First-principles data

* monoclinic Ba1 S4 Sb2 (space group P2₁/c): r²SCAN+rVV10 (remark: without LO-TO splitting) ω_max(Γ) 348 cm^-1
* orthorhombic Ga1 Mg2 N4 Ta1 (space group Pmn2₁): r²SCAN average vibrational frequency of the magnesium atoms 329 cm^-1, average vibrational frequency of the gallium atoms 223 cm^-1, average vibrational frequency of the tantalum atoms 187 cm^-1, average vibrational frequency of the nitrogen atoms 557 cm^-1
* triclinic Al2 Se1 Te3 Zn1 (space group P1), electron transport: HSE06 with spin–orbit coupling maximum power factor per unit relaxation time (PF/τ) for Seebeck magnitudes ≥ 100 μV/K at 300 K 3.9 ×10¹⁰ W/(m K² s), maximum power factor per unit relaxation time (PF/τ) for Seebeck magnitudes ≥ 100 μV/K at 600 K 24 ×10¹⁰ W/(m K² s)
* rhombohedral Al10 O16 Zn1 (space group R3m): r²SCAN highest linear electro-optical (Pockels) coefficient 0.24 pm/V, largest product of the cubed refractive index and the Pockels coefficient 1.26 pm/V, largest electro-optic n³r normalised to the permittivity along the field 0.15 pm/V
* KYTe2 (space group R-3m): r²SCAN with spin–orbit coupling 900 K intrinsic carrier concentration 2.1e+16 per cm³
* B2 ScPt (space group Pm3̄m): r²SCAN (remark: without LO-TO splitting) ω_max(Γ) 159 cm^-1
* InOBr (space group Pmmn), at 300 K: r²SCAN+rVV10 median speed of the phonons responsible for heat conduction along the hardest heat-flow direction 1.2 km/s, median lifetime of the phonons responsible for heat conduction along the hardest heat-flow direction 31 ps
* Ga4SnSb2Te (space group I-42m), at 600 K: r²SCAN+rVV10 a-axis lattice thermal conductivity 6.6 W/(m K), lattice contribution to the b-axis thermal conductivity 6.6 W/(m K), lattice thermal conductivity along [001] 6.0 W/(m K)